DFT results

## WO3 (tungsten oxide) [No. 14], point defect Ir_W
DD-RSH-CAM results
nearest-neighbor Ir-O distance (charge state +2): 1.75 angstrom
Ir displacement from the ideal lattice site, charge state +2: 0.22 angstrom
nearest-neighbor Ir-O distance (charge state +1): 1.75 angstrom
Ir displacement from the ideal lattice site, charge state +1: 0.21 angstrom
nearest-neighbor Ir-O distance (charge state 0): 1.77 angstrom
Ir displacement from the ideal lattice site, charge state 0: 0.20 angstrom

## Pb2ZrTiO6 (lead zirconium titanium oxide) [No. 160], point defect Ir_Ti
DD-RSH-CAM results
nearest-neighbor Ir-O distance (charge state +1): 1.82 angstrom
Ir displacement from the ideal lattice site, charge state +1: 0.16 angstrom
nearest-neighbor Ir-O distance (charge state 0): 1.97 angstrom
Ir displacement from the ideal lattice site, charge state 0: 0.15 angstrom
nearest-neighbor Ir-O distance (charge state -1): 2.03 angstrom
Ir displacement from the ideal lattice site, charge state -1: 0.16 angstrom